At the r2SCAN-D4//PBE0-D3(BJ) level, the gas-phase reaction CH2CCHCHCHCCH → CHCCHCHCHCCH + H shows a reaction enthalpy at 298 K of 324.4 kJ/mol.
According to transition-state theory with Eckart tunneling on PW6B95-D3(BJ)//ωB97X-D3(BJ), Rh(CH₂CHCH₂)(CO)₂ + PH₃ → RhH(CH₂CHCH₂)(PH₂)(CO)₂ (gas phase, oxidative addition) (remark: the same calculation in ωB97M-V missed its lab check on rates; part of the path wasn't followed, so the barrier may be higher; may be far slower at low pressure) has a log10 of the rate constant in cm³ molecule⁻¹ s⁻¹ (100 °C, high-pressure limit) of -20.4, a log10 of the rate constant in cm³ molecule⁻¹ s⁻¹ (200 °C, high-pressure limit) of -19.0, a log10 of the rate constant in cm³ molecule⁻¹ s⁻¹ (300 °C, high-pressure limit) of -18.0 and a log10 of the rate constant in cm³ molecule⁻¹ s⁻¹ (400 °C, high-pressure limit) of -17.3.
According to transition-state theory on HSE06-D3(BJ)//r2SCAN+rVV10, the etch step (*Ge)(*GeF)GeF2 + HF(g) → (*GeF)GeF3 + *GeH (HF breaking the Ge-Ge back bond; once the site has reacted with 1 F2) on F-Ge(110) surface with each top Ge atom singly terminated (1.36 nm² cell) (remark: r2SCAN+rVV10 missed its lab check on barriers) has a log10 of the rate of crossing the barrier in s⁻¹ (from the gas at 1 Torr, per free site, 25 °C) of -13.5, a log10 of the rate of crossing the barrier in s⁻¹ (from the gas at 1 Torr, per free site, 250 °C) of -6.7, a log10 of the rate of crossing the barrier in s⁻¹ (from the gas at 1 Torr, per free site, 600 °C) of -3.0, a log10 of the rate constant of crossing the barrier in s⁻¹ (from the adsorbed state, 25 °C) of -8.7, a log10 of the rate constant of crossing the barrier in s⁻¹ (from the adsorbed state, 250 °C) of 0.0 and a log10 of the rate constant of crossing the barrier in s⁻¹ (from the adsorbed state, 600 °C) of 4.7.
At the PBEsol level, copper diffusing along a symmetric Σ3 (112)[11̄0] tilt boundary in FCC iridium (remark: the same calculation in r2SCAN missed its lab check; may depend on the cell's width) shows an activation energy in the easiest direction minus the bulk's of -0.98 eV and an activation energy in the easiest direction minus the bulk's, plus the segregation energy of -1.18 eV.
At the r2SCAN+rVV10 level, a freestanding Hf₀.₅Zr₀.₅O₂ membrane with (100) faces and 6 cation layers, derived from the polar oIII polymorph (Pca2_1) (polar axis c, Hf and Zr in alternate planes, 1×2 cell, bare, doped with 2 Dy for Hf and 1 O vacancy per 51 Å² cell, dopants in the outermost cation layer at the face with the lower vacuum level before doping) (remark: not checked against measurements; the doped film is only metastable) shows a solution energy (taking up bixbyite Dy2O3 and giving off monoclinic HfO2) of 0.130 eV per Dy and a change on doping in the vacuum-level step (face with the higher vacuum level before doping minus face with the lower vacuum level before doping) of 0.96 eV.
At the r2SCAN level, Ta substituting for Si at the C core of the Lomer edge dislocation in SiC [F4̄3m] (Burgers vector 1/2⟨110⟩, line along ⟨110⟩, glide plane (001), core structure: 5/7 ring, one defect per 12.3 Å of line) (remark: this method missed its lab check in Si; the crystal between the cell's cores is strongly sheared) shows a binding energy to the dislocation (positive if they attract, charge +1) of 1.33 eV.
According to r2SCAN+rVV10, polar orthorhombic HfO₂ (space group Pca2_1) with 3.12% of the cations replaced by Ba and 6.25% by Ta (stress-free, one quasi-random Hf29Ta2BaO64 cell) (remark: not checked against measurements) has a mean optical permittivity of 4.79.
According to r2SCAN molecular dynamics, the recoil ejection of F from the surface of clean Mo(100) surface after addition of 7.6 F/nm² (kick along the outward normal to the F atom, which has 2 F-Mo bonds to the surface and lies 0.01 Å below the highest atom, 0.79 nm² cell at 0 K, one trajectory after a recoil of 6.058 eV) (remark: the fragment may still share charge with the slab where its flight was stopped) has a gain in potential energy (at 7.08 fs) of 1.04 eV, a gain in potential energy (at 15.23 fs) of 2.54 eV, a gain in potential energy (at 23.38 fs) of 3.52 eV and a gain in potential energy (at 35.24 fs) of 4.33 eV.
At the RPBE//rev-vdW-DF2 level, the reaction N2O* → NO* + N* on Ru(0001) precovered with 9.8 O per nm² (1.02 nm² cell) (remark: not checked against measurements) shows a reaction energy (each species adsorbed separately) of -0.65 eV.
At the BEEF-vdW on rev-vdW-DF2 geometries level, an ordered monolayer of the thiol C7H8S (R-SH → RS* + ½ H2, R = benzyl) on bare Pt(111) (5 molecules per nm², 2 per cell) (remark: this kind of calculation missed its lab check; such changes were mostly too negative) shows a change in work function on coating of -2.11 eV.
At the RPBE + harmonic transition-state theory on rescaled rev-vdW-DF2 geometries and vibrations level, F outdiffusion at Rh(211) (stepped surface) (1.4 F atoms/nm², from its most stable site up to 2.15 Å deep to that on the surface) (remark: not checked against measurements; a host atom moved far off its site; the saddle leads to a state with a displaced host atom; almost no barrier, so only a formal rate) shows a log10 of the rate constant in s⁻¹ (200 °C) of 12.7, a log10 of the rate constant in s⁻¹ (300 °C) of 12.7 and a log10 of the rate constant in s⁻¹ (400 °C) of 12.7.
According to r2SCAN, a single interstitial Hf atom in a-Ni₅₅W₄₅ (relaxed from the largest voids, mean over sites) (remark: not checked against measurements; a learned potential made the glass) has a solution energy (against bulk Hf) of -0.38 eV and a solution energy at the easiest hop's saddle (against bulk Hf) of 2.44 eV.